First-principles data

We ran GGA-PBE on Co2Ag [P-3m1] (on the lattice of Co2Pd) and found that its mean distance to the nearest neighbour is 2.452 Å and its mean distance from the Ag site to its 12 nearest neighbours is 2.670 Å. When ZrPbO3 [Pnma] (+3% uniaxial strain along [010], other dimensions held) is calculated with GGA-PBEsol, the mean distance to the nearest neighbour is 2.200 Å, the shortest distance from Zr to its first shell of neighbours is 2.103 Å and the longest distance from Zr to its first shell of neighbours is 2.150 Å. When NbSi2C3 [P3m1] (on the lattice of TiSi2C3) is calculated with r²SCAN, the mean distance to the nearest neighbour is 1.902 Å and the mean distance from the Nb site to its 4 nearest neighbours is 2.047 Å. We ran GGA-PBE on a 2D sheet of Ta3S5Te (+1% biaxial strain in its plane) and found that its mean distance to the nearest neighbour is 2.482 Å, its height between the outermost atoms is 3.470 Å, its shortest distance from Ta to its first shell of neighbours is 2.378 Å and its longest distance from Ta to its first shell of neighbours is 2.597 Å. We ran GGA-PBEsol on corundum V2O3 [R-3c] (+1.5% shear strain between [0001] and [1-100]) and found that its mean distance to the nearest neighbour is 1.944 Å, its shortest distance from O to its first shell of neighbours is 1.943 Å and its longest distance from O to its first shell of neighbours is 2.027 Å. We ran GGA-PBE on GeTi3O8 [Pmmm] (on the lattice of GeSn3O8) and found that its mean distance to the nearest neighbour is 2.031 Å and its mean distance from the Ti site to its 6 nearest neighbours is 2.050 Å. When InGa3Te4 [P3m1] (+2% uniaxial strain along [1-100], other dimensions held) is calculated with PBE+D3(BJ), the mean distance to the nearest neighbour is 2.635 Å, the shortest distance from In to its first shell of neighbours is 2.614 Å and the longest distance from In to its first shell of neighbours is 2.827 Å. When ZrHf3Se8 [Amm2] (-1.5% biaxial strain in the (001) plane, other dimensions held) is calculated with GGA-PBEsol, the mean distance to the nearest neighbour is 2.629 Å, the shortest distance from Se to its first shell of neighbours is 2.623 Å and the longest distance from Se to its first shell of neighbours is 3.336 Å.